crystal & system & theory & remark & result \\
\hline
bare (110) face of tungsten & reaction HfCp(NMe2)3 → C11H22HfN3* + H* (by C-H scission; HfCp(NMe2)3 = (cyclopentadienyl)tris(dimethylamido)hafnium) at a full inhibitor layer of trichloro(propyl)silane (bound by Si(nPr)Cl3 → SiC3H7* + 3 Cl*; 1.3 per nm²), less one molecule per cell,, lateral cell area: 1.48 nm² & r²SCAN+rVV10 & an unconfirmed saddle; the inhibitors move aside, over an unknown barrier & reacting C-H distance at the transition state 1.44 Å; reacting H-W distance at the transition state 1.84 Å; reacting C-W distance at the transition state 2.49 Å \\
bare (0001) face of ruthenium & reaction HfCp2Cl2 → C10H9Cl2Hf* + H* (by C-H scission; HfCp2Cl2 = dichlorobis(cyclopentadienyl)hafnium) at a full inhibitor layer of acetylacetone (enol) (bound by Hacac → C5H7O2* + ½ H2; 2.5 per nm²), lateral cell area: 1.57 nm² & r²SCAN+rVV10 & an unconfirmed saddle; the inhibitors move aside, over an unknown barrier & reacting C-H distance at the transition state 1.57 Å; reacting H-Ru distance at the transition state 1.64 Å; reacting C-Ru distance at the transition state 2.05 Å \\